Simulation summary

| formula | symmetry | system | method | remark | result |
|---|---|---|---|---|---|
| zinc blende GaN with Li on 2.08% of the cation sites and Zr on 4.17% of the cation sites | - | stress-free, one quasi-random Ga45Zr2LiN48 cell | DFT-LDA | not checked against measurements | energy relative to the wurtzite phase 21.3 meV per formula unit |
| bare amorphous HfO2 | - | reaction Hf(NMe2)4 → Hf(NMe2)3* + NMe2* (Hf(NMe2)4 = tetrakis(dimethylamido)hafnium), 1.19 nm² cell | ωB97M-V//r2SCAN+rVV10 | r2SCAN+rVV10 missed its lab check on barriers; one patch of a glass that a learned potential made; other bonds change too | transition-state energy relative to the separated reactants -3.78 eV |
| clean Si(001)-2×1 with a single C atom immediately beneath the site | - | reaction SiH2Cl2(g) → SiHCl2* + H* (dissociative adsorption) at the two atoms of one dimer (bare Si and bare Si), surface supercell of 2.36 nm² | RPBE//r2SCAN+rVV10 | not checked against measurements | adsorption energy before reaction (negative if bound) 0.22 eV; overall reaction energy, from the separated reactants to the product -1.74 eV |
| the reaction cyclo[CH2CH2CH2CH2CH]* → cyclo[CH2CH2CH2CHCH]* + H* on Ru(0001) | - | - | rev-vdW-DF2 | not checked against measurements | ΔE_rxn (species adsorbed separately) -0.58 eV |
| β-N₄Si₃ | - | Si-site Al, net charge -1 per defect, number density 1 x 10^20/cm^3, scattering by free charge carriers excluded | PBEsol (partly with r2SCAN force constants) + T-matrix and Boltzmann transport | the same calculation in r2SCAN missed its lab check on dopants that give free carriers; this method makes the pure crystal's conductivity far too high | mean rate of pure mass-difference scattering of phonons by defects at 2 THz 0.00024 ns⁻¹; mean rate of pure mass-difference scattering of phonons by defects at 3 THz 0.0015 ns⁻¹; mean rate of pure mass-difference scattering of phonons by defects at 4 THz 0.0037 ns⁻¹; mean rate of pure mass-difference scattering of phonons by defects at 6 THz 0.028 ns⁻¹; mean rate of pure mass-difference scattering of phonons by defects at 8 THz 0.090 ns⁻¹; mean rate of pure mass-difference scattering of phonons by defects at 12 THz 0.13 ns⁻¹ |
| gas-phase dissociative ionization e⁻ + SnH(NMe2)2 → Sn(NMe2)2 + H⁺ + 2 e⁻ | - | - | B2GP-PLYP-D3(BJ)//ωB97X-D3(BJ) | not checked against measurements | thermodynamic energy threshold E_thr at 0 K 14.60 eV |
| surface reaction Al(CH₃)Br_ads → AlBr_ads + CH₃_ads at the Al/Sc-terminated (111) surface of Al₃Sc | - | - | r2SCAN+rVV10//rev-vdW-DF2 | this method puts whole depositions too far uphill | ΔE_rxn (species adsorbed separately) 0.28 eV |
| S at the coincidence interface of Cu(111) with cubic (3C) SiC(111) terminated by Si | - | interfacial solute density of one atom per 0.72 nm², 13:9 surface cells in coincidence at 13.9°, SiC side strained by -1.4% and -1.4% | r2SCAN meta-GGA | not checked against measurements; an idealized interface, with no sites tried inside the SiC; the conductor would break within itself first; includes a transfer of charge that parted faces wouldn't have | E_seg^FS, solute from a bulk substitutional site in Cu to the SiC fracture surface (negative = binding) -3.58 eV |
| cubic AsGa | F4̄3m | interstitial Zn at the core of the 30° Shockley partial dislocation with As core atoms, Burgers vector 1/6⟨112⟩, line along ⟨110⟩, glide plane (111), core structure: glide set, with its core atoms paired along the line, one defect per 16.0 Å of line | r2SCAN meta-GGA | - | nearest-neighbour distance of Zn in the bulk, charge state +2 2.51 Å; Löwdin atomic charge on Zn in the bulk (q = +2) 1.40 e |
| Sn-doped Cu(111) with 0.25 ML Sn substituted in the surface layer | - | - | r2SCAN+rVV10 | the added element's arrangement is assumed | work function φ 4.6 eV |
| one added water molecule (whole or as two hydroxyls) in amorphous Ga-Zn oxide (Ga:Zn = 1:5) | - | at a site beside a void where it rests at charge 0 as two hydroxyls, with O bonded to Ga at 1.90 Å, Zn at 2.01 Å, Zn at 2.10 Å, and O bonded to Zn at 1.95 Å, Zn at 2.06 Å, Fermi level at the conduction band minimum, against water vapour | HISS | a learned potential made the glass; not checked against measurements, and a related check on crystals missed; without dispersion; one site in one model | E_f (q = 0) -1.38 eV |
| supported Au_4 cluster on hydroxylated α-Al₂O₃(0001) at a bridging-OH density of 15.3 nm⁻² | - | lowest-lying isomer found, unreacted with the support | rev-vdW-DF2 | the same calculation in r2SCAN+rVV10 missed its lab check; may include a change of the surface itself | single-atom removal energy, referenced to an isolated adatom on the surface 2.24 eV |
| Rh | Fm-3m | free-standing 2.29 nm thick (110) film, 17 atomic layers, 300 K, current along [1-10] | RPBE on rescaled r2SCAN geometries | not checked against measurements; functionals differ widely on its moments | width-normalized ballistic conductance at ΔE_F = -0.2 eV 47.2 G₀/nm; width-normalized ballistic conductance at ΔE_F = -0.1 eV 48.7 G₀/nm; width-normalized ballistic conductance at ΔE_F = +0.1 eV 52.8 G₀/nm; width-normalized ballistic conductance at ΔE_F = +0.2 eV 54.0 G₀/nm |
| reaction Co(iPr-amd)* → Co(CH3CH(CH3)NC(CH2)NCH(CH3)CH3)* + H* on Si-terminated CoSi2(111) | - | iPr-amd: N,N'-diisopropylacetamidinate | RPBE//rev-vdW-DF2 | - | activation barrier relative to the adsorbed reactant 1.98 eV |
| MoO₂F₂* → MoO₂F* + F* on Mo(111) | - | - | optB88-vdW//rev-vdW-DF2 | the same calculation in rev-vdW-DF2 missed its lab check; no saddle, as the path falls straight to the products | proposed-path barrier height above the adsorbed initial state 0.25 eV; apparent barrier along the proposed path, referenced to the gas-phase reactant -5.21 eV |
| a free-standing (110) film of 6 cation layers cut from tetragonal (P42/nmc) Hf0.5Zr0.5O2 | - | indexed on a 3.6 × 3.6 × 5.2 Å cell, Hf and Zr in alternate planes, with 2 × (O replaced by NH) on each face per 26 Å² cell | PBEsol on r2SCAN+rVV10 geometries | not checked against measurements; it may have no barrier to the lower form; sensitive to the arrangement of H; only metastable | absolute electrostatic potential energy difference between the vacuum regions on either side of the slab 0.01 eV |